(2×1)-reconstructed Si(100) carrying one F on every dimer atom, etch step F2(g) → F (on a further Si) + F (on its neighbour Ge and a further Si), with the surface's Ge-Si parted (the first reaction of F2 near the Si-Ge back bond of (*Ge)2SiF2; once the site has reacted with 1 F2; Ge in place of two of the site's Si neighbours), 1.18 nm² cell by rev-vdW-DF2//r2SCAN+rVV10 (remark: not checked against measurements) → adsorption energy before reaction (negative if bound) -0.10 eV, reaction energy (from the separated reactants to the product) -5.47 eV
amorphous SiO₂ with 4.1×10¹⁴ OH/cm², reaction O-SiPh(OMe)2* + H2O → O-SiPh(OH)(OMe)* + MeOH (co-reactant's ligand exchange; following O-H* + SiPh(OMe)3 → O-SiPh(OMe)2* + MeOH; the grafted Si is bonded to one O of the surface), 1.45 nm² cell by ωB97M-V//r2SCAN+rVV10 (remark: not checked against measurements; one patch of a glass that a learned potential made) → adsorption energy before reaction (negative if bound) -0.58 eV, reaction energy (from the separated reactants to the separated products) 0.17 eV, reaction energy (from the separated reactants to the separated products, at the best site found) 0.09 eV, reaction energy (from the separated reactants to the adsorbed products, before desorption) -0.17 eV, desorption energy of the gaseous product 0.34 eV